DFT results

| Compound | Symmetry | Case | Functional | Result |
|---|---|---|---|---|
| Co₄InSn₂Sb | I4/mmm, no. 139 | same cell size and shape as Ag₄InSn₂Sb | DFT-HSE06 | density of states within about 0.2 eV of the Fermi energy 0.521 states/eV per atom; spin polarisation in the vicinity of the Fermi level -12.13 %; largest local spin magnetic moment μ_spin 2.080 Bohr magnetons |
| V₈Cr | I4/mmm, no. 139 | same cell size and shape as Ti₈Cr | DFT-HSE06 | density of states within about 0.2 eV of the Fermi energy 1.199 states/eV per atom |
| LaYNi4Ga2 | P-6m2 | +3.6% biaxial strain in the (0001) plane, other dimensions held | DFT (LDA) | density of states within about 0.2 eV of the Fermi energy 0.632 states/eV per atom; strain energy 35.36 meV per atom; average in-plane normal stress (+ tensile, − compressive) 9.090 GPa |
| LaPdCuZn | R3m, no. 160 | -0.5% (0001) biaxial strain | mBEEF | density of states within about 0.2 eV of the Fermi energy 0.571 states/eV per atom; average Fermi velocity 5.232 10⁵ m/s |